| crystal | symmetry | system | method | isotropic ⁹Be hyperfine coupling a [MHz] | axial ⁹Be hyperfine coupling b (A∥ = a + 2b) [MHz] | quadrupole coupling eQVzz/h of ⁹Be [MHz] | net spin on the atom (in its Voronoi cell) [electrons] |
|---|---|---|---|---|---|---|---|
| hexagonal gallium(III) nitride | - | lithium substituting for gallium adjacent to the beryllium interstitial (Li_Ga–Be_i), charge +1, spin 1/2, about Cs symmetry, nucleus: Be with 3 N at 1.62 to 1.75 Å and 1 Li at 1.93 Å, part of the defect, 3.0 Å from the atom with the most spin | PBEsol on HSE06 geometries | 0.16 | -0.16 | 2.06 | -0.002 |
| C | Fd-3m | Be on C's site next to Be on C's site, charge 0, spin 1, about C3v symmetry, nucleus: Be with 3 C at 1.77 Å and 1 Be at 1.86 Å, part of the defect, 1.77 Å from the atom with the most spin | DD-PBE0 on HSE06 geometries | 6.70 | 1.07 | 0.45 | 0.139 |